Computed values

- orthorhombic ordered Sc0.4In0.4Ga0.2N [Immm, No. 71]: r²SCAN+rVV10 atomic volume 11.5 Å³ per atom
- monoclinic ZnCd5S5Te [Cm, No. 8], neutral sulfur vacancy (site 5 of 5), 36-atom simulation cell, with respect to the elemental phases: DFT-PBEsol formation energy 2.76 eV
- tetragonal In4SiCS2 [I-42m, No. 121]: DFT-PBEsol longitudinal acoustic velocity (polycrystalline average) 4.639 km/s, aggregate shear-wave velocity VS 2.448 km/s, ΘD (elastic) 284.8 K
- monoclinic Al3Ga2Mg2 [C2/m, No. 12], (100) facet, 9.5 Å slab: DFT (LDA) DOS within ~0.2 eV of EF 0.287 states/eV per atom
- rhombohedral FeCr3Ta2 [R-3m, No. 166]: DFT-PBEsol formation energy from the elements -0.13 eV per atom
- tetragonal vanadyl molybdate (VMoO5) [P4/n, No. 85], tantalum substitutional on molybdenum, 1 out of 4: PBEsol+DMFT maximum long-time d-shell magnetic moment in the paramagnetic phase 0.510 Bohr magnetons, highest instantaneous on-site magnetic moment of the d electrons 1.549 Bohr magnetons
- Ti2Co3Si [P63/mmc], (10-10) surface, 8.3 Å film: DFT-PBEsol γ_surf 2.96 J m⁻²
- orthorhombic osmium tetrachloride (OsCl4) [Cmmm, No. 65], vanadium substitutional on osmium, 1 out of 6: rVV10 total magnetic moment per cell 1 Bohr magnetons, largest single-site spin moment (m_max) 1.139 Bohr magnetons